We ran PBEsol on HSE06 geometries on a defect pair of zinc at the aluminum position and magnesium at the aluminum position in wurtzite aluminum nitride (charge 0, spin 1, about Cs symmetry, nucleus: Mg with 4 N at 2.00 to 2.06 Å, part of the defect, 2.06 Å from the atom with the most spin) and found that its magnesium-25 quadrupole coupling constant eQV_zz/h is 7.44 MHz and its atomic spin population (Voronoi partitioning) is 0.011 electrons. When a defect pair of hydrogen in an interstitial position and gallium at the magnesium position in rock salt magnesia (charge -1, spin 1/2, about C3v symmetry, nucleus: Mg with 6 O at 2.01 to 2.12 Å, 4.29 Å from the atom with the most spin, mean of 3 alike) is calculated with HSE (remark: this charge is never the stable one), the magnesium-25 quadrupole coupling constant eQV_zz/h is -4.89 MHz, the η is 0.01, the atomic spin population (Voronoi partitioning) is 0.010 electrons, the s-projected spin magnetization within the atom's PAW sphere is 0.003 electrons, the p-orbital spin population in the atom's PAW sphere is 0.002 electrons and the d-orbital spin population in the atom's PAW sphere is 0.001 electrons.